DFT results

Formula & Symmetry & Functional & Result \\
\hline
Sr6YGa(BO3)6 & R-3 & DD-RSH-CAM with spin-orbit coupling & calculated DD-RSH-CAM Eg(min. direct) − Eg(fundamental) 0.06 eV \\
HgCd2S3 & Cc & r²SCAN & calculated Eg 0.92 eV \\